## loss of NH2 from BH(NH2) to give BH in the gas phase
PBE0-D3(BJ)//ωB97X-D3(BJ) results
remark: not checked against measurements
BDE(0 K): 5.34 eV

## gas-phase dissociation Mn(MeCp)(CO)3 → Mn(CO)3 + MeCp
ωB97M-V//ωB97X-D3(BJ) results
remark: not checked against measurements; the double hybrid and the other functionals disagree
BDE(0 K): 4.64 eV